First-principles data

Compound; Symmetry; Case; Method; Remark; Result
zircon-type HfSiO4; -; V_{O}–Y_{Hf} center, charge +1; r2SCAN; -; "QTAIM charge of a single O atom 3.3 Å away from the defect centre -1.48 e; mean Bader charge on 2 O atoms at 3.4 Å from the defect centre -1.48 e; QTAIM charge of a single Si atom 3.5 Å away from the defect centre 3.16 e; QTAIM charge of a single O atom 3.5 Å away from the defect centre -1.52 e; QTAIM charge of a single O atom 4.5 Å away from the defect centre -1.47 e; QTAIM charge of a single Hf atom 4.8 Å away from the defect centre 2.70 e"
beta-Ga2O3; C2/m; Ca on Ga's site next to interstitial Li, charge 0, on the Ga site with 6 O at 1.94 to 2.07 Å; r2SCAN; -; "mean Bader charge on 2 O atoms at 3.0 Å from the defect centre -1.34 e; QTAIM charge of a single Ga atom 3.1 Å away from the defect centre 1.88 e; QTAIM charge of a single O atom 3.3 Å away from the defect centre -1.32 e; QTAIM charge of a single O atom 3.5 Å away from the defect centre -1.32 e; QTAIM charge of a single Ga atom 3.8 Å away from the defect centre 1.88 e; QTAIM charge of a single O atom 4.2 Å away from the defect centre -1.32 e"
m-ZrO2; -; Ta_{Zr}–Si_{Zr} center, charge -1, atom: O with 1 Ta at 2.05 Å and 2 Zr at 2.13 to 2.20 Å, 2.0 Å from the defect; r2SCAN; -; "ground-state partial charge on oxygen from Bader analysis -1.28 e; Bader charge difference Δq of O (defective minus pristine crystal) 0.08 e"
hydroxylated (111) surface of bixbyite-type In2O3 with a bridging OH coverage of 3.4 nm⁻²; -; "surface O atom (bonded to 3 In, and to Mg of the adsorbate; 0.4 Å below the adsorbate-free surface's top heavy atom) beside the adsorbed product of the step O-H* + MgCp2 → O-Mg(C5H5)* + CpH, coverage 0.56 per nm²"; r²SCAN on r²SCAN+rVV10 geometries; the product may have lower forms; "Bader effective charge of oxygen in the ground state -1.37 e; final-state Bader charge of O, including the core-hole charge -0.85 e"
monoclinic HfO2; P21/c; Sn_{Hf}–C_{O} center, charge +2, on the O site with 3 Hf at 2.04 to 2.14 Å, atom: O with 1 C at 1.44 Å and 2 Hf at 2.16 to 2.17 Å, 1.4 Å from the defect; r2SCAN; -; "ground-state partial charge on oxygen from Bader analysis -1.24 e; Bader charge difference Δq of O (defective minus pristine crystal) 0.05 e"
alpha-Al2O3; -; O_{i}–La_{Al} center, charge 0, atom: O with 3 Al at 1.83 to 1.96 Å and 1 La at 2.51 Å, 2.5 Å from the defect; r2SCAN; -; "ground-state partial charge on oxygen from Bader analysis -1.62 e; Bader charge difference Δq of O (defective minus pristine crystal) 0.05 e"
HfZrO4; Pc; F on O's site next to Sc on Hf's site, polar orthorhombic phase, Hf and Zr in alternate (001) planes, charge 0, on the O site with 2 Hf at 2.04 to 2.13 Å and 1 Zr at 2.17 Å; r2SCAN; -; mean Bader charge on 2 O atoms at 4.9 Å from the defect centre -1.33 e
OH-terminated MgO(111) with a bridging OH density of 13.1 nm⁻²; -; "O atom (in C5H5MgO3; bonded to C and O; one of 2 alike) of the adsorbed product of the step O-Mg(C5H5)* + O3 → O-Mg(C5H5O3)* (earlier: MgCp2 binds at O-H and loses Cp as CpH), coverage 1.09 per nm²"; r²SCAN on r²SCAN+rVV10 geometries; the product may have lower forms; "Bader effective charge of oxygen in the ground state -0.55 e; range of initial-state O 1s core-level shifts among like atoms (max − min) 0.08 eV"
bare Pt(111); -; "O atom (in C5MoO5; bonded to C and Mo) of reacted Mo(CO)6 (split into C5MoO5 (on Pt) and CO (on Pt)), coverage 0.94 per nm²"; r²SCAN on r²SCAN+rVV10 geometries; other products may be lower; "Bader effective charge of oxygen in the ground state -1.15 e; final-state Bader charge of O, including the core-hole charge -0.74 e; Bader electrons gained by the adsorbate upon core-hole creation (overestimates the charge transfer) 0.96"
OH-terminated Si(111) (one OH per surface Si atom); -; "surface O atom (bonded to H and Si, and to Zr of the adsorbate; 0.1 Å below the adsorbate-free surface's top heavy atom; one of 2 alike) beside reacted ZrCl4 (split into Cl3Zr (on O) and Cl (with no bond to the surface)), coverage 0.87 per nm²"; r²SCAN on r²SCAN+rVV10 geometries; "an idealized termination; other products may be lower"; "Bader effective charge of oxygen in the ground state -1.46 e; final-state Bader charge of O, including the core-hole charge -0.92 e"
Ge(100)-2×1 surface saturated with H–Ge–Ge–OH dimers, all oriented the same way within a row; -; "surface O atom (bonded to H and Ge, and to In of the adsorbate; 0.1 Å below the adsorbate-free surface's top heavy atom) beside the adsorbed product of the step O-H* + InMe3 → O-InMe2* + CH4, coverage 0.78 per nm²"; r²SCAN on r²SCAN+rVV10 geometries; the product may have lower forms; "Bader effective charge of oxygen in the ground state -1.27 e; final-state Bader charge of O, including the core-hole charge -0.81 e"
amorphous InGaZnO4 with 6.9 OH per nm²; -; "surface O atom (bonded to Ga and In, and to Ti of the adsorbate; 0.4 Å below the adsorbate-free surface's top heavy atom) beside the adsorbed product of the step O-Ti(NMe2)3* + H2O → O-Ti(NMe2)2(OH)* + HNMe2 (earlier: Ti(NMe2)4 binds at O-H and loses NMe2 as HNMe2), coverage 0.86 per nm²"; r²SCAN on r²SCAN+rVV10 geometries; "one small patch, and a learned potential made the glass; the surface is metastable, as it has a lower form; the product may have lower forms"; "Bader effective charge of oxygen in the ground state -1.25 e; final-state Bader charge of O, including the core-hole charge -0.78 e"
pristine TiN(100); -; "O atom (in C9H21O3Ti; bonded to C and Ti, and to Ti of the surface; one of 3 alike) of the adsorbed product of the step Ti(OiPr)4 → Ti(OiPr)3* + OiPr*, coverage 0.86 per nm²"; r²SCAN on r²SCAN+rVV10 geometries; "not fully relaxed in its magnetic state; the product may have lower forms; the hole is probably overscreened in this small cell"; "final-state Bader charge of O, including the core-hole charge -0.76 e; Bader electrons gained by the adsorbate upon core-hole creation (overestimates the charge transfer) 0.66"
hydroxylated (0001) slab of hexagonal La2O3 (OH coverage: 10.0 nm⁻²); -; "surface O atom (bonded to 2 H and 2 La; donating 2 H bonds to O; 0.3 Å above the adsorbate-free surface's top heavy atom) beside intact adsorbed hexafluoroacetylacetone (enol), coverage 0.83 per nm²"; r²SCAN on r²SCAN+rVV10 geometries; "one of several forms of this termination; the surface is metastable, as it has a lower form; a bond of the surface opens"; Bader effective charge of oxygen in the ground state -1.36 e
hydroxylated α-cristobalite SiO2(101) (single silanols, 4.9 OH/nm²); -; "O atom (in H2IO3Si; bonded to 2 O) of the adsorbed product of the step O-SiH2I* + O3 → O-SiHI(OOOH)* (earlier: SiH2I2 binds at O-H and loses I as HI), coverage 0.61 per nm²"; r²SCAN on r²SCAN+rVV10 geometries; the product may have lower forms; Bader effective charge of oxygen in the ground state -0.02 e
pristine bixbyite-type Y2O3(111); -; "surface O atom (bonded to 3 Y, and to Mo of the adsorbate; 0.4 Å above the adsorbate-free surface's top heavy atom) beside reacted MoF6 (split into F5Mo (on O and Y) and F (on Y)), coverage 0.52 per nm²"; r²SCAN on r²SCAN+rVV10 geometries; other products may be lower; Bader effective charge of oxygen in the ground state -1.07 e
bromellite (BeO); -; B_{Be}–B_{Be} center, charge 0, atom: O with 1 B at 1.40 Å and 2 Be at 1.57 to 1.58 Å, 1.4 Å from the defect; r2SCAN; -; "ground-state partial charge on oxygen from Bader analysis -1.66 e; Bader charge difference Δq of O (defective minus pristine crystal) 0.06 e"
AlN(0001), with OH on three in four of the top Al atoms and H2O on the rest; -; "surface O atom (bonded to 2 H; accepting an H bond from O, donating 2 H bonds to O; 1.5 Å above the adsorbate-free surface's top heavy atom) beside reacted acetic acid (split into C2H3O2 (on Al) and H (on O)), coverage 1.00 per nm²"; r²SCAN on r²SCAN+rVV10 geometries; "the slab has an unscreened polarization field; the surface is metastable, as it has a lower form; other products may be lower"; "Bader effective charge of oxygen in the ground state -1.33 e; final-state Bader charge of O, including the core-hole charge -0.85 e"
amorphous ZrO2 between Pt(111) electrodes; -; "O atom (bonded to 3 Zr at 2.04 to 2.16 Å; 4.5 Å into the amorphous ZrO2 from the electrode's outer plane) in a stack"; r2SCAN; one small model of the interface; "Bader atomic charge Q_B(O) in the electronic ground state -1.27 e; electron gain Δn at the core-hole site (bands within ~1 eV of E_F) 0.00"
amorphous Al2O3 between TiN(001) electrodes; -; "added O atom (bonded to 6 Ti at 2.16 to 2.21 Å; 4.2 Å into the electrode from the electrode's outer plane) at O on N's site (4.2 Å into the electrode from the electrode's outer plane) in a stack"; r2SCAN; "one small model of the interface; the stack has a lower, rebuilt form"; Bader atomic charge Q_B(O) in the electronic ground state -1.46 e
bare (110) surface of rutile TiO2; -; "surface O atom (bonded to 2 Ti, and to Si of the adsorbate; 0.2 Å above the adsorbate-free surface's top heavy atom) beside the adsorbed product of the step Si2Cl6 → SiCl3* + SiCl3* (SiCl3 = trichlorosilyl), coverage 0.87 per nm²"; r²SCAN on r²SCAN+rVV10 geometries; the product may have lower forms; "Bader effective charge of oxygen in the ground state -1.48 e; final-state Bader charge of O, including the core-hole charge -0.88 e"
bare β-Si3N4 (10-10) surface; -; "O atom (in C5H7O2; bonded to C, and to Si of the surface; one of 2 alike) of reacted acetylacetone (enol) (split into C5H7O2 (on Si) and H (on N)), coverage 0.76 per nm²"; r²SCAN on r²SCAN+rVV10 geometries; "other products may be lower; less sure, as electrons probably drifted into a level that the hole pulls down"; "final-state Bader charge of O, including the core-hole charge -0.81 e; Bader electrons gained by the adsorbate upon core-hole creation (overestimates the charge transfer) 0.32"
am-Ta2O5 with a surface OH concentration of 4.7 per nm²; -; "surface O atom (bonded to 2 Ta; 2.0 Å below the adsorbate-free surface's top heavy atom) beside the adsorbed product of the step O-H* + O-AlEt2* → (O)2AlEt* + C2H6 (earlier: AlEt3 monomer binds at O-H and loses Et as C2H6), coverage 0.79 per nm²"; r²SCAN on r²SCAN+rVV10 geometries; "one small patch, and a learned potential made the glass; the surface is metastable, as it has a lower form; the product may have lower forms"; "Bader effective charge of oxygen in the ground state -1.17 e; final-state Bader charge of O, including the core-hole charge -0.72 e"
rhombohedral LaAlO3; R-3c; Sr_{La}–N_{O} center, charge +2, atom: O with 1 N at 1.46 Å, 1 Al at 1.97 Å, 3 La at 2.60 to 3.10 Å and 1 Sr at 2.74 Å, 1.5 Å from the defect; r2SCAN; -; "ground-state partial charge on oxygen from Bader analysis -1.00 e; Bader charge difference Δq of O (defective minus pristine crystal) 0.55 e"
added oxygen atom in amorphous Ta50Si20N30; -; in one cell, at the most stable site, with nearby atoms Ta 2.06, Ta 2.16, Ta 2.16, Ta 2.17 Å away; r2SCAN; "a most stable site has a host atom moved to another place, and a lower one may have been missed; a learned potential made the glass"; "net Bader charge of the oxygen atom -1.29 e; estimated oxygen partial volume v_O 4.3 Å^3; Δr_max over all host atoms (found for N) 2.80 Å"
NbC; Fm-3m; one O atom captured by the C monovacancy, O next to 6 Nb; r2SCAN; -; "O Bader charge -1.41 e; volume of the O atom's Bader basin 11.2 Å^3"
α-quartz GeO2; -; V_{O}–V_{Ge} center, charge -2; r2SCAN; -; "QTAIM charge of a single O atom 0.7 Å away from the defect centre -1.29 e; QTAIM charge of a single Ge atom 1.2 Å away from the defect centre 2.55 e; QTAIM charge of a single Ge atom 2.2 Å away from the defect centre 2.52 e; mean Bader charge on 2 O atoms at 2.4 Å from the defect centre -1.29 e; QTAIM charge of a single O atom 2.5 Å away from the defect centre -1.28 e; QTAIM charge of a single O atom 3.0 Å away from the defect centre -1.28 e"
clean wz-ZnO(10-10) surface; -; "surface O atom (bonded to 4 Zn; 0.1 Å below the adsorbate-free surface's top heavy atom) beside reacted NF3 (split into FN (on O) and 2 × F (on Zn)), coverage 0.75 per nm²"; r²SCAN on r²SCAN+rVV10 geometries; other products may be lower; "Bader effective charge of oxygen in the ground state -1.26 e; final-state Bader charge of O, including the core-hole charge -0.79 e"
O(2×2)/Ru(0001) surface with hcp-site O at 1/4 ML coverage; -; "surface O atom (bonded to Ru, and to Si of the adsorbate; 0.8 Å above the adsorbate-free surface's top heavy atom) beside reacted SiH3(NEt2) (split into C4H11NSi (on O and Ru) and 2 × H (on Ru)), coverage 0.99 per nm²"; r²SCAN on r²SCAN+rVV10 geometries; other products may be lower; "Bader effective charge of oxygen in the ground state -1.32 e; final-state Bader charge of O, including the core-hole charge -0.85 e"
cubic Sc2O3; Ia-3; H_{i}–V_{O} center, charge +1, atom: O with 4 Sc at 2.02 to 2.18 Å, 4.2 Å from the defect; r2SCAN; the H fills the vacancy; "ground-state partial charge on oxygen from Bader analysis -1.36 e; Bader charge difference Δq of O (defective minus pristine crystal) 0.02 e"
Si0.5Ge0.5(100), with OH on each dimer's Si and H on its Ge, on alternate sides of the row; -; "surface O atom (bonded to H, and to Si of the adsorbate; accepting an H bond from O; 1.4 Å above the adsorbate-free surface's top heavy atom) beside reacted Si2H6 (split into SiH3 (on Si) and H4OSi (with OH from the slab, with no bond to the surface)), coverage 0.82 per nm²"; r²SCAN on r²SCAN+rVV10 geometries; "one random arrangement of the alloy; other products may be lower"; "Bader effective charge of oxygen in the ground state -1.45 e; final-state Bader charge of O, including the core-hole charge -0.89 e"